formula & system & functional & remark & result \\
\hline
bare Ru(0001) surface & surface Ru atom (bonded to 9 Ru, and to 2 C of the adsorbate; 0.3 Å above the adsorbate-free surface's top heavy atom) beside reacted W(CO)6 (split into C5O5W (on Ru) and CO (on Ru)), surface coverage 0.99 nm⁻² & PBEsol ΔSCF on r²SCAN+rVV10 geometries & its lab check passed, but had no case like this; other products may be lower & Ru 3d5/2 core-level binding energy (CLBE, Fermi-level reference, aligned to one measured peak) 279.75 eV; Ru 3d5/2 core-level shift with respect to the substrate line -0.25 eV \\
bare RuAl(110) & surface Ru atom (bonded to 6 Al and 4 Ru, and to C and O of the adsorbate; 0.1 Å above the adsorbate-free surface's top heavy atom) beside reacted HCOOH (split into CHO2 (on Al and Ru) and H (on Ru)), coverage 1.00 per nm² & r²SCAN ΔSCF on r²SCAN+rVV10 geometries & its lab check passed, but had no case like this; its calibration, in a metal, may not carry over; other products may be lower & Ru 3d5/2 core-level binding energy (CLBE, Fermi-level reference, aligned to one measured peak) 278.74 eV \\